{"formula": "4H-silicon carbide", "case": "Ge–vacancy defect pair (Ge_Si–V_Si), on the quasi-cubic site of Si and the quasi-cubic site of Si, net spin 2 μB at charge -2 and 1 μB at charge -3", "xc": "r2SCAN", "remark": "the spin is unsure; the pair isn't bound at some charges; such values missed their lab check", "emission linewidth at 0 K for hole capture by the -3 charge state [eV]": 0.32}
{"formula": "InGaZnO4 in the amorphous phase", "case": "Zn atom (with a share of the trapped electrons; neighbours O at 1.94, 2.01 and 2.20 Å; nearest metal In at 2.65 Å; 1.89 Å from the defect) at an O vacancy holding one H (charge -1; as H on metal; the missing O was bonded to 2 In, 1 Ga and 1 Zn; nearest metals In at 1.8 Å, Zn at 1.9 Å, Ga at 2.3 Å, In at 2.6 Å and Zn at 3.0 Å)", "xc": "HSE06 on r2SCAN geometries", "remark": "such values missed their lab check; a learned potential made the glass; it may ionize in a larger cell; metals trap two of the electrons, and in HSE06 such forms are almost never as stable as charge +1", "⁶⁷Zn quadrupolar coupling constant C_Q [MHz]": 21.6, "ηQ": 0.79}
{"formula": "amorphous oxide of Ga and Zn in the atomic ratio 2:1", "case": "O atom (bonded to 1 Ga and 2 Zn; 3.90 Å from the defect) at an O vacancy holding one H (charge -1; as H on metal; the missing O was bonded to 2 Ga and 2 Zn; nearest metals Ga at 1.8 Å, Zn at 2.1 Å, Zn at 2.1 Å, Ga at 2.4 Å and Ga at 3.3 Å)", "xc": "HSE06 on r2SCAN geometries", "remark": "such values missed their lab check; a learned potential made the glass; metals trap two of the electrons; includes a lasting rearrangement of the glass", "C_Q(¹⁷O) [MHz]": -4.64}
{"formula": "dissociation step *RhCl(CO)2 → *RhCl(CO) + *CO on Al/Rh(211) with 5.6 Al atoms per nm² already on the surface", "case": "1.07 nm² cell", "xc": "r2SCAN+rVV10//rev-vdW-DF2", "remark": "the same calculation in rev-vdW-DF2 missed its lab check on clean surfaces' barriers; the slab's lower magnetic state isn't used", "apparent activation energy relative to the gas-phase reactant [eV]": -4.78, "change in apparent activation energy relative to the clean surface, both measured from the gas phase [eV]": 0.10}
{"formula": "α-quartz silica", "sg": "#154", "case": "Al–As defect pair (Al_Si–As_Si), net spin 0 μB at charge 0 and 1 μB at charge -1", "xc": "r2SCAN", "remark": "one charge is never the lowest (negative U); this method missed its lab check", "(0/−) CTL above the VBM [eV]": 4.57, "(0/−) CTL below the CBM [eV]": 2.04}
{"formula": "beta-silicon nitride", "case": "Al–C defect pair (Al_Si–C_N), in its lowest form at each charge", "xc": "HSE06", "remark": "the supercell may bias an open shell's anisotropy; not checked against measurements", "strain derivative of the defect formation energy, dE_f/dε, for biaxial tension in the (001) plane, q = +1, EF at the VBM [meV/%]": -310, "rate of change of the formation energy with uniaxial-stress tensile strain along [100], q = +1, Fermi energy at the valence band edge, lowest value over orientations [meV/%]": -133, "strain coefficient of the formation energy (tension positive) for uniaxial loading along [100] with free lateral relaxation, most positive over orientations, charge +1, Fermi level at EV [meV/%]": -51}
{"formula": "cubic Sc2O3", "sg": "Ia-3", "case": "vacancy of O next to interstitial H, charge 0, C1 symmetry, local vibrational mode: the highest of 2", "xc": "r2SCAN", "remark": "the H fills the vacancy", "H→D isotope shift of the defect's harmonic vibrational frequency [cm⁻¹]": -372.0, "harmonic isotopic frequency ratio ω_H/ωD (D substituted for the H atom of the defect)": 1.404}
{"formula": "amorphous Ga-Zn oxide (Ga:Zn = 5:1)", "case": "Ga atom (bonded to 5 O; 2.68 Å from the defect) at interstitial H (charge -1; as a hydroxyl; nearest metals Ga at 2.5 Å, Zn at 2.6 Å, Ga at 2.7 Å, Zn at 2.8 Å and Ga at 3.0 Å)", "xc": "r2SCAN", "remark": "such values missed their lab check; a learned potential made the glass; metals trap two of the electrons", "⁷¹Ga quadrupolar coupling constant C_Q [MHz]": -18.6, "ηQ": 0.72}
{"formula": "zincblende gallium arsenide", "sg": "#216", "case": "interstitial Cl atom (Cl_i), charge +1, no free-carrier scattering, 1e20 defects/cm³", "xc": "HSE06 (partly with r2SCAN force constants) + T-matrix and Boltzmann transport", "remark": "the same calculation in r2SCAN missed its lab check on dopants that give free carriers; the defect's scattering is probably a little low; from a small supercell, whose images affect the defect strongly; rough, as an atom is too loosely held to be harmonic", "decrease in the lattice contribution to the thermal conductivity at 300 K [%]": 47, "defect-induced thermal resistivity at 300 K [m K/kW]": 19}
{"formula": "TiN (titanium nitride)", "sg": "#225", "case": "adsorbed H* on the (100) facet, unreconstructed, with the step along [010], on the vicinal (501) surface with terraces 10.5 Å wide, one H per 8.4 Å of step, with H at the step, bonded to 1 Ti of the step's foot and 1 Ti of the step's edge", "xc": "RPBE on rescaled PBEsol geometries", "remark": "not checked against measurements; a single point with large forces left, so relaxing it would change the energy", "energy relative to the most stable terrace site [eV]": -0.90}
{"formula": "a free-standing (011) film of 8 cation layers cut from polar orthorhombic (Pca21) HfO2", "case": "polar axis c, with 1 × (F⁻ added on the positive face and H⁺ added on the negative face) per 37 Å² cell", "xc": "r2SCAN on r2SCAN+rVV10 geometries", "remark": "not checked against measurements; the bare film is only metastable", "formation energy per pair of surface charges from the clean film and HF (negative when energetically favoured) [eV]": -3.595}
{"formula": "InGaZnO4 (R3m) with Sc on 6.25% of the Zn sites (7.7×10²⁰ cm⁻³)", "case": "crystal with Ga and Zn in separate layers, periodic array of neutral dopants, at the undoped r2SCAN lattice, no spin-orbit coupling", "xc": "r2SCAN", "remark": "the same calculation in HSE06 missed its lab check", "computed bandgap shift of the undoped host with the same number of added electrons and a uniform compensating background [eV]": -0.001, "shift of the absorption edge to higher energy in the dopant-free host with the same number of extra electrons in jellium [eV]": 1.007, "optical effective mass of the undoped host with the same number of electrons added in a jellium background [m₀]": 0.390, "bare plasma frequency ωp of the dopant-free host with equally many electrons in jellium [eV]": 1.65}
{"formula": "subsurface interstitial P under the Si-terminated C49-TiSi2(021) surface", "case": "axes a < c < b, 1.2 P atoms/nm², most stable site up to 2.37 Å deep", "xc": "rev-vdW-DF2", "remark": "this method missed its lab check on pure metals; the real surface would probably be partly covered by its own adatoms; a host atom moved far off its site; metastable, as a structure with a displaced host atom lies over 1 eV lower", "absorption energy of P relative to PH3(g) − 3/2 H2(g) (negative = exothermic) [eV]": 2.32, "energy relative to adsorbed P [eV]": 3.57}
{"formula": "reaction AlH3(N(CH3)3)* → AlH3* + N(CH3)3* on Al-terminated θ-CuAl2(001) precovered with 6.2 I per nm²", "case": "1.46 nm² cell", "xc": "harmonic transition-state theory on rev-vdW-DF2", "remark": "this method missed its lab check on clean surfaces' barriers; the layer rearranges into a higher form than its reference, and a lower one may exist; the surface itself rearranges; no saddle, and the path may rise further; may be too fast, as any rise to the separated fragments isn't counted", "log10 kf(200 °C) in s⁻¹": 4.3, "log10 kf(300 °C) in s⁻¹": 6.0, "log10 kf(400 °C) in s⁻¹": 7.2}
{"formula": "anatase TiO2", "sg": "I41/amd", "case": "Mn on Ti's site, net spin 2 μB at charge +1 and 3 μB at charge 0", "xc": "HSE06", "remark": "the same atoms are lower as another defect; the spin is unsure; may be a broken-symmetry spin state; such barriers missed their lab check, and real ones can be far lower", "height of the crossing point above the initial-state minimum in the configuration coordinate diagram, electron capture at q = +1 [eV]": 0.60}
{"formula": "amorphous In-Ga-Zn oxide (In:Ga:Zn = 1:3:2)", "case": "H atom (neighbours Ga at 1.69 Å (which has 3 O), Ga at 1.73 Å (3 O); nearest O at 2.63 and 2.64 Å) at an O vacancy holding one H (charge 0; as H on metal; the missing O was bonded to 1 In and 2 Ga; nearest metals Ga at 1.8 Å, Ga at 2.0 Å, In at 2.4 Å, Zn at 3.3 Å and In at 3.6 Å)", "xc": "HSE06 on r2SCAN geometries", "remark": "not checked against measurements; a learned potential made the glass; this form is never the stable one in HSE06", "¹H isotropic hyperfine coupling constant [MHz]": 14.6, "smallest-magnitude principal value of the ¹H hyperfine tensor [MHz]": 10.7, "¹H hyperfine coupling tensor principal component (intermediate in magnitude) [MHz]": 11.4, "largest-magnitude eigenvalue of the ¹H hyperfine matrix [MHz]": 21.9}
{"formula": "the gas-phase ligand exchange HfCl4 + BBr3 → HfBrCl3 + BBr2Cl", "xc": "transition-state theory with Eckart tunneling on ωB97M-V//ωB97X-D3(BJ)", "remark": "not checked against measurements", "log₁₀ reaction probability per collision (100 °C, high-pressure limit)": -6.3, "log₁₀ reaction probability per collision (200 °C, high-pressure limit)": -6.1, "log₁₀ reaction probability per collision (300 °C, high-pressure limit)": -6.0, "log₁₀ reaction probability per collision (400 °C, high-pressure limit)": -5.9}
{"formula": "O vacancy near the interface of HfO2/SiO2 on the (110) surface of Si", "case": "0.1 Å into the amorphous HfO2 from interface 2, the first interface of SiO2 with HfO2, at a site bonded to 2 Hf + 1 Si, Fermi level at the VBM of Si, against O2 molecules", "xc": "r2SCAN", "remark": "one site in one model; not checked against measurements", "defect formation energy in charge state +1 [eV]": 5.89, "defect formation energy in charge state 0 [eV]": 6.44}
{"formula": "SiCl3OH + H2O → SiCl2(OH)2 + HCl TS (protolysis, gas phase)", "case": "singlet path", "xc": "ωB97X-D3(BJ)", "absolute frequency of the imaginary mode [cm⁻¹]": 234, "net Hirshfeld charge on the first reactant moiety [e]": -0.26}
{"formula": "O vacancy near the amorphous SiO2/β-Ga2O3(-201) interface", "case": "3.7 Å into the β-Ga2O3 from interface 1, at a site bonded to 3 Ga, Fermi level at the VBM of β-Ga2O3, against O2 molecules", "xc": "HSE06", "remark": "one site in one model; a nearby site is lower; a lower state of another sort isn't counted; not converged with the cell's size; not checked against measurements", "defect formation energy in charge state +2 [eV]": -1.03}
{"formula": "missing O atom near the interface of amorphous La2O3 with amorphous HfO2", "case": "0.5 Å into the amorphous La2O3 from interface 1, total charge +2, reaction: among the atoms of H in the O vacancy + H on a nearby anion, a step that breaks La-O, La-O, La-O, La-O, La-H, Hf-O, Hf-H and O-H and forms La-H, La-O, La-O, La-O, La-H, La-H, O-H, Hf-O and Hf-H", "xc": "HSE06", "remark": "one path at one site in one model; may include a change elsewhere in the stack; the reactants have a lower arrangement; not checked against measurements", "reaction energy, ΔE [eV]": -0.08}
{"formula": "amorphous oxide of In and Zn in the atomic ratio 1:2", "case": "H atom (neighbours Zn at 1.61 Å (which has 3 O); nearest O at 2.52 and 2.79 Å; H at 1.54 Å) at two interstitial H from a split H2 (charge 0; as one H on metal and a hydroxyl; the metals nearest to either H are Zn at 1.6 Å, Zn at 2.4 Å, Zn at 2.4 Å, Zn at 2.5 Å and In at 2.6 Å)", "xc": "r2SCAN", "remark": "such values missed their lab check, which had only other elements; a learned potential made the glass", "²H quadrupole coupling constant C_Q [MHz]": 0.052, "ηQ": 0.26}
{"formula": "*CHCHNH2 → *CHCHNH + *H on NiAl(100) (Al-terminated)", "xc": "rev-vdW-DF2", "remark": "this method missed its lab check", "ETS − EIS, with the adsorbed reactant as initial state [eV]": 1.20}
{"formula": "Cu(CH3C(O)CHC(CH2)O)(P(CH3)3) adsorbed on Al/Cu-terminated η2-CuAl(001) (axes b < c < a)", "xc": "rev-vdW-DF2", "remark": "a bond is so stretched that an adsorbate may be little more than its pieces", "Cu–P bond distance in the adsorbate [Å]": 2.22, "max. C-P bond length (adsorbate) [Å]": 1.84}